First-principles data

Task: estimate the transition-state theory on HSE06-D3(BJ)//r2SCAN+rVV10 result for the reaction O-VCl3* + H2O + H2O → O-VCl2(OH)* + HCl + H2O (co-reactant's ligand exchange; following O-H* + VCl4 → O-VCl3* + HCl; the grafted V is bonded to one O and one OH of the surface) on hydroxylated (101) surface of α-cristobalite SiO2, 4.9 OH nm⁻², all single silanols (periodic surface cell, 1.63 nm²) (remark: r2SCAN+rVV10 missed its lab check on barriers; the products lie above the transition state).
Answer: log10 k_ads→TS (k in s⁻¹) at 100 °C 1.5, log10 k_ads→TS (k in s⁻¹) at 200 °C 3.7, log10 k_ads→TS (k in s⁻¹) at 300 °C 5.2 and log10 k_ads→TS (k in s⁻¹) at 400 °C 6.2

Q: What does transition-state theory on HSE06-D3(BJ)//r2SCAN+rVV10 with a ωB97M-V cluster correction give for the reaction GaCH3(g) + H* → GaH(CH3)* (insertion in a surface bond) at a surface Ge atom next to Ge on hydrogen-terminated Si(001)-2×1 surface (slab area 2.36 nm² per cell) (remark: not checked against measurements)?
A: The log10 surface reaction rate constant (s⁻¹, from the adsorbed state, 800 °C) is 6.5 and the log10 surface reaction rate constant (s⁻¹, from the adsorbed state, 1000 °C) is 7.4.

Task: estimate the transition-state theory on r2SCAN+rVV10 result for the reaction H2O(g) → OH* + H* (dissociative adsorption; OH goes to the In atom and H to the N atom) at two bonded surface atoms (bare In and bare N) on clean InN(11-20) (1.40 nm² cell) (remark: this method missed its lab check on barriers; a higher saddle may lie on the way).
Answer: log10 k_ads→TS (k in s⁻¹) at 400 °C 7.1, log10 k_ads→TS (k in s⁻¹) at 550 °C 8.3 and log10 k_ads→TS (k in s⁻¹) at 700 °C 9.1

Q: What does transition-state theory on RPBE//r2SCAN+rVV10 give for the reaction O-H* + O-Al(OiPr)2* → (O)2Al(OiPr)* + iPrOH (later ligand exchange; following O-H* + Al(OiPr)3 → O-Al(OiPr)2* + iPrOH; the grafted Al is bonded to one O and two OH of the surface) on α-Al2O3(0001) bearing 15.3 bridging OH per nm² (hydroxylated) (slab area 1.37 nm² per cell) (remark: r2SCAN+rVV10 missed its lab check on barriers)?
A: The decadic logarithm of the unimolecular rate constant in s⁻¹ for barrier crossing at 100 °C is 9.6, the decadic logarithm of the unimolecular rate constant in s⁻¹ for barrier crossing at 200 °C is 10.3, the decadic logarithm of the unimolecular rate constant in s⁻¹ for barrier crossing at 300 °C is 10.7 and the decadic logarithm of the unimolecular rate constant in s⁻¹ for barrier crossing at 400 °C is 11.0.

Task: estimate the transition-state theory on rev-vdW-DF2//r2SCAN+rVV10 result for the reaction H* + H* → H2(g) (recombinative desorption) at two bonded surface atoms (Ga-H and Sb-H) on otherwise clean GaAs(110) (1.35 nm² cell) (remark: r2SCAN+rVV10 missed its lab check on barriers).
Answer: common logarithm of the reaction rate constant over the barrier (s⁻¹) at T = 400 °C 6.1, common logarithm of the reaction rate constant over the barrier (s⁻¹) at T = 550 °C 7.4 and common logarithm of the reaction rate constant over the barrier (s⁻¹) at T = 700 °C 8.3

Task: estimate the transition-state theory on r2SCAN+rVV10 result for the reaction O-H* + SiI4 → O-SiI3* + HI (first ligand exchange) on hydroxylated HfO2(-111) of the monoclinic phase, with 2.3 terminal and 2.3 bridging OH groups per nm² (slab area 1.31 nm² per cell) (remark: this method missed its lab check on barriers; a higher saddle may lie on the way; the reference surface relaxed to a lower form; the saddle may be that of another motion; the surface rearranged as it relaxed).
Answer: log10 of the rate constant of crossing the barrier from an intermediate in s⁻¹, 100 °C 5.1, log10 of the rate constant of crossing the barrier from an intermediate in s⁻¹, 200 °C 6.8, log10 of the rate constant of crossing the barrier from an intermediate in s⁻¹, 300 °C 7.9 and log10 of the rate constant of crossing the barrier from an intermediate in s⁻¹, 400 °C 8.7

Q: What does transition-state theory on r2SCAN+rVV10 give for the reaction GeCl3* + H* → GeCl2* + HCl(g) (elimination from an adsorbed fragment; the group's Cl leaves with the other site's H) at two bonded surface atoms (Si-GeCl3 and Si-H) on otherwise passivated Si(110):H surface (slab area 1.25 nm² per cell) (remark: not checked against measurements; the saddle may be that of another motion)?
A: The decadic logarithm of the unimolecular rate constant in s⁻¹ for barrier crossing at 400 °C is -4.0, the decadic logarithm of the unimolecular rate constant in s⁻¹ for barrier crossing at 600 °C is 0.2, the decadic logarithm of the unimolecular rate constant in s⁻¹ for barrier crossing at 800 °C is 2.9 and the decadic logarithm of the unimolecular rate constant in s⁻¹ for barrier crossing at 1000 °C is 4.7.

Task: estimate the transition-state theory on ωB97M-V//r2SCAN+rVV10 result for the ligand transfer F* + Zn(C2H5)2 → C2H5* + ZnF(C2H5), which hands C2H5 to a top Hf atom (originally bonded to 6 F) on amorphous-state HfF4 (1.39 nm^2 surface supercell) (remark: r2SCAN+rVV10 missed its lab check on barriers; one site of one small amorphous model; the products lie above the transition state).
Answer: log10 k_ads→TS (s⁻¹) at 150 °C, adsorbed state as reactant 10.5, log10 k_ads→TS (s⁻¹) at 250 °C, adsorbed state as reactant 10.8 and log10 k_ads→TS (s⁻¹) at 350 °C, adsorbed state as reactant 11.1

Task: estimate the transition-state theory on rev-vdW-DF2//r2SCAN+rVV10 result for the reaction CH3* + H* → CH2* + H2(g) (elimination from an adsorbed fragment; the group's H leaves with the other site's H) at two bonded surface atoms (Si-CH3 and C-H) on otherwise H-covered 4H-SiC(11-20) (1.07 nm² cell) (remark: not checked against measurements).
Answer: decadic logarithm of the unimolecular rate constant in s⁻¹ for barrier crossing at 1100 °C -0.6, decadic logarithm of the unimolecular rate constant in s⁻¹ for barrier crossing at 1350 °C 1.8 and decadic logarithm of the unimolecular rate constant in s⁻¹ for barrier crossing at 1600 °C 3.5

Q: What does transition-state theory on r2SCAN+rVV10 give for the reaction H* + H* → H2(g) (recombinative desorption) at two top atoms that face each other across a trough (Ga-H and P-H) on otherwise clean GaP(110) surface (slab area 1.25 nm² per cell) (remark: this method missed its lab check on barriers)?
A: The decadic logarithm of the unimolecular rate constant in s⁻¹ for barrier crossing at 400 °C is 7.9, the decadic logarithm of the unimolecular rate constant in s⁻¹ for barrier crossing at 550 °C is 8.9 and the decadic logarithm of the unimolecular rate constant in s⁻¹ for barrier crossing at 700 °C is 9.5.

Task: estimate the transition-state theory on rev-vdW-DF2//r2SCAN+rVV10 result for the ligand transfer F* + HCl → Cl* + HF, which hands Cl to a top In atom (originally bonded to 3 O and 3 F) on bixbyite-structure In2O3(111) fluorinated to 3.4 F per nm² (1.78 nm^2 surface supercell) (remark: r2SCAN+rVV10 missed its lab check on barriers; a barrierless path may exist; the reagent may bind far more strongly at the surface's O).
Answer: log10 k_ads→TS (s⁻¹) at 150 °C, adsorbed state as reactant 7.2

Task: estimate the transition-state theory on RPBE//r2SCAN+rVV10 result for the etch step (*N)2(*NH)SiH + HF(g) + HF(g) → (*N)2(*NH)SiF + HF(g) + H2(g) (HF replacing H, with a second HF as the proton's relay) on β-Si3N4(0001) with 6.0 Si-H and 6.0 NH per 100 Å² (supercell cross-section 1.50 nm²) (remark: r2SCAN+rVV10 missed its lab check on barriers).
Answer: log10 of the elementary-step rate constant in s⁻¹ from the adsorbed state at T = 25 °C -17.1, log10 of the elementary-step rate constant in s⁻¹ from the adsorbed state at T = 250 °C -4.6 and log10 of the elementary-step rate constant in s⁻¹ from the adsorbed state at T = 600 °C 2.0

Q: What does transition-state theory on HSE06-D3(BJ)//r2SCAN+rVV10 give for the reaction SiH2Cl* → SiH2* + Cl* (decomposition of an adsorbed fragment; the group's Cl moves to a surface Ge atom that is three or more bonds from its site, and its Si atom bonds to a surface Ge atom that is two bonds from its site) at the two atoms of one dimer (Ge-SiH2Cl and Ge-Cl) on otherwise clean Ge(001)-2×1, strained by −3.0% in its plane (2.41 nm² cell) (remark: r2SCAN+rVV10 missed its lab check on barriers; a higher saddle may lie on the way; a state with two lone dangling bonds may have a lower, spin-polarized form; other bonds change too; the reference surface relaxed to a lower form)?
A: The common logarithm of the reaction rate constant over the barrier (s⁻¹) at T = 300 °C is 0.2, the common logarithm of the reaction rate constant over the barrier (s⁻¹) at T = 400 °C is 2.0 and the common logarithm of the reaction rate constant over the barrier (s⁻¹) at T = 500 °C is 3.3.

Q: What does transition-state theory on r2SCAN+rVV10 give for the reaction WCl4* → WCl3* + Cl* (further dissociation; following WCl5 → WCl4* + Cl*; the grafted W is bonded to four Al of the surface) on bare Al(111) surface (periodic surface cell, 1.10 nm²) (remark: not checked against measurements; a lower path may exist; the saddle may be that of another motion)?
A: The common logarithm of the reaction rate constant over the barrier (s⁻¹) at T = 100 °C is 5.3, the common logarithm of the reaction rate constant over the barrier (s⁻¹) at T = 200 °C is 7.1, the common logarithm of the reaction rate constant over the barrier (s⁻¹) at T = 300 °C is 8.2 and the common logarithm of the reaction rate constant over the barrier (s⁻¹) at T = 400 °C is 9.0.

Q: What does transition-state theory on HSE06-D3(BJ)//r2SCAN+rVV10 give for the reaction O-H* + O-AlEt2* → (O)2AlEt* + C2H6 (later ligand exchange; following O-H* + AlEt3 → O-AlEt2* + C2H6; the grafted Al is bonded to one O and one OH of the surface) on amorphous Ta2O5 surface with an OH density of 4.7 nm⁻² (periodic surface cell, 1.27 nm²) (remark: r2SCAN+rVV10 missed its lab check on barriers; one patch of a glass that a learned potential made)?
A: The common logarithm of the reaction rate constant over the barrier (s⁻¹) at T = 100 °C is -0.6, the common logarithm of the reaction rate constant over the barrier (s⁻¹) at T = 200 °C is 2.2, the common logarithm of the reaction rate constant over the barrier (s⁻¹) at T = 300 °C is 4.0 and the common logarithm of the reaction rate constant over the barrier (s⁻¹) at T = 400 °C is 5.3.

Q: What does transition-state theory on r2SCAN+rVV10 give for the reaction O-H* + AlMe3 → O-AlMe2* + CH4 (first ligand exchange) on wurtzite ZnO(10-10), hydroxylated with 3.0 nm⁻² terminal OH, 3.0 nm⁻² bridging OH and 3.0 nm⁻² H2O (periodic surface cell, 1.34 nm²) (remark: this method missed its lab check on barriers)?
A: The log10 k_ads→TS (k in s⁻¹) at 100 °C is 7.1, the log10 k_ads→TS (k in s⁻¹) at 200 °C is 8.4, the log10 k_ads→TS (k in s⁻¹) at 300 °C is 9.3 and the log10 k_ads→TS (k in s⁻¹) at 400 °C is 9.9.